First-principles data

| compound | symmetry | system | theory | remark | result |
|---|---|---|---|---|---|
| α-quartz SiO2 | P3221 | C on Si's site next to a vacancy of O, charge +2, atom: C with 3 O at 1.27 to 1.29 Å, part of the defect | HSE06 ΔSCF on r2SCAN geometries | such values missed their lab check; an unsure alignment | ΔEB(C 1s) relative to C_Si (q = 0) 1.98 eV |
| Ru(0001) with 1 ML of H in fcc sites | - | C atom (in C9H24NO3Si, which has no bond to the surface; bonded to 2 H, O and C; 3.9 Å above the adsorbate-free surface's top heavy atom) of reacted (3-aminopropyl)triethoxysilane (turned into C9H24NO3Si (with H from the slab, with no bond to the surface)), adsorption density 0.63 nm⁻² | RPBE ΔSCF on r2SCAN+rVV10 geometries | not checked against measurements; other products may be lower; the hole is probably overscreened in this small cell | core-level C 1s binding-energy shift (relative to C bonded to 2 H, O and C in gaseous APTES, after adding the adsorbate-free surface's work function) -0.36 eV |
| clean (-111) face of HfO2 in the monoclinic phase | - | C atom (in C2H6N; bonded to 3 H and N; one of 2 alike) of the adsorbed product of the step HfCp(NMe2)3 → Hf(C5H5)(NMe2)2* + NMe2*, adsorption density 0.76 nm⁻² | HSE06 ΔSCF on r2SCAN+rVV10 geometries | not checked against measurements; the product may have lower forms | XPS C 1s chemical shift referenced to C bonded to 3 H and one N in gaseous tris(dimethylamido)cyclopentadienylhafnium -0.82 eV |